Simulation summary

At the r2SCAN meta-GGA level, a Ga atom (bonded to 5 O at 1.85 to 2.09 Å) in non-crystalline In-Ga oxide of metal composition In:Ga = 1:5 (sample 3, generated by quenching, no defect introduced) (remark: such values missed their lab check; a learned potential made the glass) shows a ⁷¹Ga NMR quadrupolar coupling parameter C_Q of 14.7 MHz and an electric-field-gradient (EFG) asymmetry η of 0.31.
According to r2SCAN meta-GGA, a Ga atom (bonded to 4 O; to 5 O without the defect; 2.63 Å from the defect) at an O vacancy holding one H (charge -1; as H on metal; the missing O was bonded to 3 Ga; nearest metals Ga at 1.4 Å, Ga at 1.5 Å, Ga at 2.6 Å, Ga at 2.8 Å and Ga at 3.4 Å) in amorphous Ga2O3 (a-Ga2O3) (remark: such values missed their lab check; a learned potential made the glass; the structure isn't a minimum in HSE06; metals trap two of the electrons) has a ⁷¹Ga NMR quadrupolar coupling parameter C_Q of 46.6 MHz and an electric-field-gradient (EFG) asymmetry η of 0.36.
At the r2SCAN meta-GGA level, a Ga atom (bonded to 4 O; 2.28 Å from the defect) at an O vacancy holding one H (charge -1; as H on metal; the missing O was bonded to 3 Ga; nearest metals Ga at 1.5 Å, Ga at 1.5 Å, Ga at 1.8 Å, Ga at 3.3 Å and Ga at 3.5 Å) in non-crystalline Ga-Zn oxide of metal composition Ga:Zn = 5:1 (remark: such values missed their lab check; a learned potential made the glass; metals trap two of the electrons) shows a ⁷¹Ga NMR quadrupolar coupling parameter C_Q of 13.5 MHz and an electric-field-gradient (EFG) asymmetry η of 0.84.
At the r2SCAN meta-GGA level, a Ga atom (bonded to 5 O; 3.92 Å from the defect) at interstitial H (charge -1; as a hydroxyl; nearest metals Ga at 2.5 Å, Zn at 2.7 Å, In at 2.7 Å, Ga at 3.0 Å and In at 3.0 Å) in amorphous oxide with a metal composition of In:Ga:Zn = 1:4:1 (remark: such values missed their lab check; a learned potential made the glass; it may ionize in a larger cell; metals trap two of the electrons, and in HSE06 such forms are almost never as stable as charge +1; includes a lasting rearrangement of the glass) shows a ⁷¹Ga NMR quadrupolar coupling parameter C_Q of -18.8 MHz and an electric-field-gradient (EFG) asymmetry η of 0.22.
According to HSE06 on r²SCAN geometries, a Ga atom (with a share of the trapped electrons; neighbours O at 1.85, 1.87 and 1.89 Å; nearest metal Ga at 2.46 Å; 1.64 Å from the defect) at an O vacancy with one H 2.2 Å away (charge -1; as H on metal; the missing O was bonded to 2 Ga and 2 Zn; the metals nearest to the vacant site are Ga at 1.4 Å, Ga at 1.6 Å, Zn at 2.1 Å, Zn at 2.6 Å and Zn at 2.7 Å) in non-crystalline Ga-Zn oxide of metal composition Ga:Zn = 1:1 (remark: such values missed their lab check; a learned potential made the glass; metals trap two of the electrons; the sign means little, as η is near 1) has a ⁷¹Ga NMR quadrupolar coupling parameter C_Q of 20.7 MHz and an electric-field-gradient (EFG) asymmetry η of 0.91.
At the r2SCAN meta-GGA level, a Ga atom (bonded to 5 O; 3.31 Å from the defect) at an O vacancy holding one H (charge -1; as H on metal; the missing O was bonded to 2 Ga and 1 Zn; nearest metals Ga at 1.4 Å, Zn at 1.8 Å, Ga at 2.2 Å, Ga at 3.1 Å and Ga at 3.2 Å) in non-crystalline Ga-Zn oxide of metal composition Ga:Zn = 2:1 (remark: such values missed their lab check; a learned potential made the glass; metals trap two of the electrons) shows a ⁷¹Ga NMR quadrupolar coupling parameter C_Q of -15.9 MHz and an electric-field-gradient (EFG) asymmetry η of 0.54.
According to HSE06 on r²SCAN geometries, a Ga atom (bonded to 5 O at 1.89 to 2.05 Å) in non-crystalline In-Ga oxide of metal composition In:Ga = 1:2 (sample 7, generated by quenching, no defect introduced) (remark: such values missed their lab check; a learned potential made the glass) has a ⁷¹Ga NMR quadrupolar coupling parameter C_Q of 11.5 MHz.
According to HSE06 on r²SCAN geometries, a Ga atom (bonded to 4 O; 3.96 Å from the defect) at an O vacancy holding one H (charge -1; as H on metal; the missing O was bonded to 3 In and 1 Ga; nearest metals Ga at 2.0 Å, In at 2.3 Å, In at 2.3 Å, In at 2.4 Å and Ga at 2.8 Å) in amorphous oxide with a metal composition of In:Ga:Zn = 2:3:1 (remark: such values missed their lab check; a learned potential made the glass; it may ionize in a larger cell; metals trap two of the electrons, and in HSE06 such forms are almost never as stable as charge +1; includes a lasting rearrangement of the glass) has a ⁷¹Ga NMR quadrupolar coupling parameter C_Q of 19.3 MHz.